O1-NiO2 (P-3m1) (wavelength: 589) was studied in HSE06 with independent particles, where its HSE06 absorption coefficient at 589 nm equals 0 per μm and its HSE06 high-frequency dielectric constant in the independent-particle approximation equals 7.94.
Within HSE06 with independent particles, Na2AuP (Cmcm) (wavelength: 589) is found to have a HSE06 absorption coefficient at 589 nm of 26.93 per μm and a HSE06 high-frequency dielectric constant in the independent-particle approximation of 9.47.
LuY(BO3)2 (R-3) (wavelength: 589) was studied in HSE06 with independent particles, where its HSE06 absorption coefficient at 589 nm equals 0 per μm, its HSE06 high-frequency dielectric constant in the independent-particle approximation equals 3.01 and its Abbe number from the HSE06 band structure equals 67.6.
Mg2AsI6Br (P-1) (wavelength: 589) was studied in HSE06 with independent particles, where its HSE06 absorption coefficient at 589 nm equals 0 per μm, its HSE06 high-frequency dielectric constant in the independent-particle approximation equals 4.80 and its Abbe number from the HSE06 band structure equals 8.6.